First-principles data

At the PBEsol level, copper indium ditelluride [R3m] (remark: without LO-TO splitting) shows a top zone-centre optical mode of 188 cm-1. At the r2SCAN level, orthorhombic platinum monogermanide (+3% biaxial (001) strain at constant perpendicular cell length) (remark: without LO-TO splitting) shows a top zone-centre optical mode of 235 cm-1. According to r2SCAN, Y4Si3GeO14 [Pm] has an atomic volume of 13.1 Å³ per atom. According to LDA, BeTe [P42/mnm] (remark: doubtful: it includes the strain energy of another functional's geometry) has an energy difference ΔE with respect to the wurtzite phase of 71.11 meV per atom. At the LDA level, Tl2CdZnF6 [P4/mmm] (biaxial ε∥ = +2.4%, (001) plane) shows an atomic volume of 15.1 Å³ per atom. At the SevenNet-0 (machine-learned potential) level, Ti2Nb3 [R-3m] shows a formation energy per atom of 0.01 eV atom⁻¹. According to HISS+SOC, strontium selenate [I41/amd] has a calculated minimum direct band gap of 6.970 eV. According to r2SCAN+SOC, Sn5SSe3Te [I4mm] (remark: doubtful: the gap is so narrow that the bands may be crossed or inverted) has a calculated minimum direct band gap of 0.201 eV. At the HSE06 level, Ga2AlN2P [P3m1] (remark: doubtful: it includes the strain energy of another functional's geometry) shows a formation energy per atom of -0.48 eV atom⁻¹. At the HSE06 level, CsInO2 [R3m] shows a calculated minimum direct band gap of 3.608 eV. At the r2SCAN level, BaPb2O3 [C2/c] shows a calculated band gap Eg of 2.17 eV. According to PET-MAD-S 1.6 (machine-learned potential), Rb2LuScS4 [P-3m1] has a bulk modulus of 50 GPa. At the SCAN level, Heusler TiCu2In shows a formation energy per atom of -0.22 eV atom⁻¹. According to LDA, manganese disilicide [P4/mmm] (remark: doubtful: differences from other cells or methods may come from unequal k-meshes, smearings or other settings) has a minimum optical phonon frequency ω_min at the Γ point (imaginary modes negative) of 245.6 cm-1. According to r2SCAN+rVV10, ZrTi2S5Se [Cm] (on the lattice of ZrSn2S5Se) has a mean distance to the closest neighbouring atom of 2.473 Å and a mean bond length between the Ti site and its 6 nearest neighbours of 2.492 Å. At the HLE16 level, zincblende beryllium monoxide shows a calculated band gap Eg of 8.60 eV. When BeO (wurtzite, P63mc) is measured, the band gap is 10.5 eV (approximate value). At the PET-OMat-S (machine-learned potential) level, TaZrMo2P4 [Amm2] (remark: without LO-TO splitting) shows a top zone-centre optical mode of 408 cm-1. According to PET-MAD-S 1.6 (machine-learned potential), SrCaLa4In2N2 [I4/mmm] has a bulk modulus of 65 GPa. According to LDA, Cs2LiSb [F-43m] has a conduction-band effective mass of 0.16 m0. According to PET-OMAD-S (machine-learned potential), In3Al2P4Sb [R3m] (biaxial ε∥ = +3%, (0001) plane) (remark: without LO-TO splitting) has a top zone-centre optical mode of 424 cm-1. According to r2SCAN, FrAgCu2Se2 [C2/m] (biaxial ε∥ = +1%, (010) plane) has a maximum first-shell Se–neighbour separation r_max of 2.541 Å. At the PBEsol level, Cs2NaP [P63/mmc] shows a θD from elastic constants of 126.6 K. At the PBEsol level, yttrium hexaboride [Pm-3m] (remark: without LO-TO splitting) shows a top zone-centre optical mode of 1364 cm-1. At the PET-OMat-S (machine-learned potential) level, Hf2Ge [I4/mcm] (biaxial ε∥ = -3%, (001) plane) shows a minimum optical phonon frequency ω_min at the Γ point (imaginary modes negative) of 85.49 cm-1.